Computed values

formula & method & remark & result \\
\hline
amorphous BO$_{0.91}$N$_{0.39}$/Si stack & r²SCAN & a learned potential made the glass; this method failed its lab check & insulator density 1.680 g/cm³; insulator's optical permittivity 2.305 \\
amorphous Zr$_{0.7}$Al$_{0.3}$O$_{1.13}$N$_{0.48}$/4H-SiC stack & r²SCAN & a learned potential made the glass & insulator density 4.725 g/cm³; insulator's optical permittivity 4.906 \\
monolayer SnS stacked on monolayer Sb$_{2}$Te$_{3}$ & r2SCAN+rVV10 & - & binding energy 18.67 meV/Å²; spacing 3.374 Å; interface dipole -0.065 eV \\
amorphous B$_{0.9}$Ti$_{0.1}$O$_{1.55}$/InGaAs$_{2}$ stack & dielectric-dependent PBE0 & a learned potential made the glass; this method failed its lab check & calculated insulator gap 8.672 eV \\